First-principles data

| Compound | Case | Functional | Remark | Smallest bond length d(F–Al) [Å] | Maximum F–Al bond length [Å] |
|---|---|---|---|---|---|
| amorphous Al2O3 with a surface fluorine density of 7.2 nm⁻² | surface F atom (bonded to 2 Al; 2.4 Å below the adsorbate-free surface's top heavy atom) beside reacted BCl3 (split into BCl2 (on O) and Cl (on Al)), adsorbed at an areal density of 0.90/nm² | r2SCAN+rVV10 | one small patch, and a learned potential made the glass; the surface is metastable, as it has a lower form; other products may be lower | 1.78 | 1.92 |